| compound | case | functional | Ti-N Wiberg bond order (bond to the leaving group) | IAO charge on the central Ti atom [e] | charge of the departing N atom in the intrinsic atomic orbital basis [e] |
|---|---|---|---|---|---|
| first intermediate in the aqueous cleavage of the Ti-N bond of TiF3-NH2 (a cluster model of the oxidised surface of a nitride of Ti) by H3PO4 | 3 further explicit waters, etchant at 1 mol/L, a path on which the metal first binds the new group; at this point: with the bond whole and a new group other than water on the metal | ωB97M-V/SMD//B3LYP-D4 | 0.40 | 1.60 | -0.78 |